DFT results

formula; symmetry; system; observed; theory; remark; result
ZnAl₂HfN₄; Pm, #6; -; -; PBEsol; -; volume 12 Å³ per atom
ZrTa₃Si₂C₆; P3m1, #156; -; -; HSEsol; -; calculated Eg 0.0 eV
Ti8GaN4; I4/m; -; -; MACE-MPA-0 (machine-learned potential); -; "single-crystal elastic constant C11 208.7 GPa; single-crystal elastic constant C12 194.4 GPa; single-crystal elastic constant C13 100.3 GPa; single-crystal elastic constant C33 342.4 GPa; single-crystal elastic constant C44 114.3 GPa"
V₄C₂AsSe; P6̄m2, #187; -; -; GAM; -; volume 12 Å³ per atom
CaLaAuGa; P4̄3m, #215; -; -; PET-OMat-S (machine-learned potential); -; volume 26 Å³ per atom
AuAg₂S₂; C2/m, #12; -; -; HSE06; -; calculated Eg 0.0 eV
V₃Zn; Pm3̄m, #221; with the lattice vectors of V₃Ag; -; AM05; -; magnetic moment per atom 0.2 μ_B/atom
MoGa; I4₁/amd, #141; -; -; WC; doubtful: it includes the strain energy of another functional's geometry; heat of formation 0.1 eV per atom
In₂Au₂Sn₃; I4/mmm, #139; under uniaxial strain of +1% in the [010] direction; -; r²SCAN; -; density of states within about 0.2 eV of the Fermi energy 0.394 states/eV per atom
BaSr2Ti3O9; P-3m1; -; -; mBJ; -; calculated minimum direct energy gap 2.980 eV
RuCoCu₂Al₆; P3m1, #156; -; -; r²SCAN; -; heat of formation -0.4 eV per atom
YP; Cmcm, #63; -; YP (Fm-3m): band gap = 1.0 eV; HISS; -; calculated Eg 0.0 eV